K₂HfAs₆O₁₂ (R3̄) | HSE06 | theoretical E_gap 4.55 eV
potassium calcium bromide (Cmcm) | r2SCAN, of the electrons alone | birefringence Δn 0.022 | refr. index 1.714
SnGeO3 (R-3) | HSE06 | theoretical E_gap 3.08 eV
wurtzite cadmium(II) telluride | r2SCAN | hydrostatic charge constant (dh) 0.7 pC/N | algebraically smallest principal piezoelectric strain constant under a polar-axis field -1.4 pC/N | largest shear component of the piezoelectric tensor dij 4.7 pC/N | maximum thickness-shear electromechanical coupling coefficient k² 0.3 %
ilmenite magnesium metastannate | DD-r2SCANH with spin-orbit coupling | theoretical E_gap 5.94 eV [observed: MgSnO3 (phase not stated): optical gap = 3.38 eV (film, direct allowed, spray-deposited from 1:1 Mg:Sn solution, annealed at 500 C, Tauc plot)]
Sr2CaSb2 (P-3m1) | r2SCAN | net magnetic moment μ 0.00 Bohr magnetons per atom
Mg₂ScNbO₆ (R3) | r2SCAN, static, by perturbation theory | static powder d_eff 1.12 pm/V | max. static d_eff (all polarizations parallel) 1.48 pm/V
Na2WO4 (Fd-3m), temperature: 300 | Boltzmann equation in PET-MAD, on a structure that the potential relaxed and DFT didn't | κC/(κP + κC) at 300 K (phonon BTE, ML potential) 13 % | proportion of heat-carrying phonon scattering due to 4-phonon interactions at 300 K (Peierls-Boltzmann equation, machine-learning force field) 12 % | MLIP-BTE mean free path Λ50 at 50% thermal conductivity accumulation at 300 K 12.6 nm
NKN (R3m) | r2SCAN | average volume per atom 12.7 Å³/atom
InOCl (Pmmn) | r2SCAN+rVV10 | hole effective mass in the heaviest direction 15.39 m0 | VB1–VB2 splitting at the VBM 0.00 eV | closest approach in energy of the next band to the lowest conduction band in the vicinity of the CBM 2.57 eV | minimum splitting between the top two valence bands near the VBM 0.00 eV | average in-plane me* 0.32 m0
NaTiO(AsO₄) (Cc) | HSE06 | theoretical Eg (direct) 4.83 eV
BaAuGe (P-6m2) | linear response in PBEsol | λep 1.12